r2SCAN meta-GGA gives the (112̄2) Sn₂Ba₃SbO₉ surface (space group P3̄m1, No. 164) a surface energy of 0.9 J/m2.
r2SCAN meta-GGA gives the (0001) In₂PtSr₂As₃ surface (space group P6̄m2, No. 187) a surface energy of 0.8 J/m2.
r2SCAN meta-GGA gives the (110) SnAg₃Li₆ surface (space group P4/mmm, No. 123) a surface energy of 0.6 J/m2.
r2SCAN meta-GGA predicts that the (010) GeSi₃C₄ surface (space group Pmc2₁, No. 26) has a surface energy of 2.3 J/m2.
r²SCAN+rVV10 predicts that the (011) surface of NaVCl6 (space group C2/c) (remark: perhaps lowered by a distortion) has a surface energy of 0.1 J/m2.
r2SCAN meta-GGA predicts that the (101) Zn₄PtPd₃ surface (space group I4/mmm, No. 139) has a surface energy of 1.6 J/m2.
r2SCAN meta-GGA gives the (210) AlBeMgAgTe₄ surface (space group Pc, No. 7) a surface energy of 0.3 J/m2.
r2SCAN meta-GGA gives the (111) Re₂YSiC surface (space group Cmcm, No. 63) a surface energy of 2.2 J/m2.
r2SCAN meta-GGA gives the (11-21) surface of SrAu4Zn (space group P-6m2) (remark: perhaps lowered by a distortion) a surface energy of 0.8 J/m2.
r2SCAN meta-GGA gives the (120) Rh₂LaSrO₆ surface (space group Pmn2₁, No. 31) a surface energy of 1.4 J/m2.
r2SCAN meta-GGA predicts that the (0001) GaBeBO₄ surface (space group R3, No. 146) has a surface energy of 1.4 J/m2.
r²SCAN+rVV10 gives the (31-42) surface of ClO3F (space group R3m) a surface energy of 0.1 J/m2.